Calculated properties

- Co₅Pt₂Pd in Pmm2, Ag_Pt (next to 6 Co, 4 Pd and 2 Pt), substituted fraction x = 1/8: DFT (PBEsol) lattice constant a 3.693 Å, unit-cell parameter b 3.700 Å, c 7.201 Å, average bond length at the dopant site (12 nearest neighbors) 2.686 Å, volumetric strain based on volume per atom 0.307 %
- Ag2SnS2Se in Cmc21: HSE06 hybrid DFT lattice constant a 12.44 Å, unit-cell parameter b 7.278 Å, c 6.870 Å, D_calc 5.098 g cm⁻³, average nearest-neighbour interatomic distance 2.466 Å, minimum atomic pair distance r_min 2.368 Å
- Pd₂Au in I4/mmm, Cd_Au, substituted fraction x = 1/9: r2SCAN meta-GGA lattice constant a 2.821 Å, c 11.92 Å, average bond length at the dopant site (12 nearest neighbors) 2.832 Å, volumetric strain based on volume per atom 0.268 %
- indium monoantimonide in P3m1: r2SCAN meta-GGA lattice constant a 4.623 Å, c 7.608 Å